Simulation summary

At the r2SCAN meta-GGA level, BeSiO3 (Aem2) shows an electronic dielectric permittivity εel (r2SCAN meta-GGA) of 2.52.
At the DFT (PBE) level, ScTiSi (P4/nmm) shows a ρ of 3.68 g cm⁻³, an E_coh of 5.35 eV atom⁻¹ and a Fermi-level density of states of 0.82 per eV per atom.
At the HSE06 hybrid DFT level, HgReCl6 (#146) shows a magnetic moment per atom of 0.00 μB/atom.
According to r2SCAN meta-GGA, LiBeAlO3 (#186) has a magnetic moment per atom of 0.00 μB/atom.